Calculated properties

hexagonal CsIrS2 (space group P63/mmc, no. 194), (11-20) face, thickness t = 3.8 Å by PBEsol (remark: doubtful) -> vacuum work function 2.5 eV
trigonal Au2In6Sn (space group P-3m1, no. 164), (10-10) face, thickness t = 16.1 Å by PBEsol -> vacuum work function 4.2 eV
tetragonal Hf2VPt (space group P4/mmm, no. 123), (110) face, thickness t = 6.9 Å by PBEsol (remark: doubtful) -> vacuum work function 4.2 eV
Ti2Ni2CuAl5 (space group P4/mbm), (100) surface, 4.3 Å film by HSE12 -> vacuum work function 4.2 eV
orthorhombic WOF3 (space group Cmcm, no. 63), nanosheet, 1 monolayer by r2SCAN+rVV10 -> vacuum work function 5.5 eV
Rh2Pd3, (0001) film, about 11 Å thick ({111} on the underlying cubic axes), with Co for the outermost Rh by MS1 (remark: doubtful: the cell isn't fully relaxed) -> vacuum work function 4.8 eV
hexagonal MnCuGa (space group P63/mmc, no. 194), (10-10) face, thickness t = 10.6 Å by r²SCAN -> vacuum work function 4.7 eV
MgSc3Ir2, (110)-oriented film, ~9 Å thick, indexed on the ordered crystal's axes, outermost Ir replaced by Pt by LDA -> vacuum work function 3.2 eV
orthorhombic ScAu3 (space group Pmmn, no. 59), (001) face, thickness t = 5.0 Å by PBEsol -> vacuum work function 4.7 eV
tetragonal HfVGe (space group P4/nmm, no. 129), (001) face, thickness t = 21.6 Å by LDA -> vacuum work function 3.3 eV
trigonal VW3CN3 (space group P3m1, no. 156), (11-20) face, thickness t = 5.7 Å by HSE06 -> vacuum work function 4.9 eV
USi2 (space group I41/amd), (100) surface, 3.8 Å film by HSE06 -> vacuum work function 3.2 eV; vs lab value: USi2 (phase not stated): work function 3 eV (thermionic emission)
monoclinic Ag3Sn4 (space group C2/m, no. 12), (001) face, thickness t = 16.6 Å by PBEsol -> vacuum work function 4.2 eV
rhombohedral Au2SnSb (space group R-3m, no. 166), (11-20) face, thickness t = 8.1 Å by HSE06 -> vacuum work function 4.6 eV
V4Ni2P3, (010)-oriented film, ~10 Å thick ({10-10} of the parent hexagonal lattice), outermost V replaced by Nb by HSE06 -> vacuum work function 3.8 eV
hexagonal Hf2Co3Ge (space group P63/mmc, no. 194), (10-10) face, thickness t = 4.3 Å by PBEsol -> vacuum work function 4.0 eV
hexagonal GaAl5 (space group P-6m2, no. 187), (11-20) face, thickness t = 5.7 Å by HISS+SOC (remark: doubtful) -> vacuum work function 4.0 eV
tetragonal RuAl8 (space group I4/mmm, no. 139), (110) face, thickness t = 11.9 Å by r²SCAN -> vacuum work function 4.6 eV
monoclinic niobium diphosphide (space group C2/m, no. 12), (010) face, thickness t = 4.9 Å by PBEsol -> vacuum work function 4.4 eV
Nb8V2Mo, (100)-oriented film, ~8 Å thick, indexed on the ordered crystal's axes, outermost V replaced by Ti by mBEEF -> vacuum work function 3.6 eV
monoclinic TaNi5 (space group C2/m, no. 12), (100) face, thickness t = 15.2 Å by OFR2 -> vacuum work function 4.6 eV
TiPd2In (space group P63/mmc), (10-10) surface, 7.6 Å film by LDA -> vacuum work function 4.6 eV
tetragonal WCo3 (space group I4/mmm, no. 139), (100) face, thickness t = 5.3 Å by PBEsol -> vacuum work function 4.9 eV
rhombohedral In5P4As (space group R-3m, no. 166), (11-20) face, thickness t = 3.9 Å by r²SCAN -> vacuum work function 4.6 eV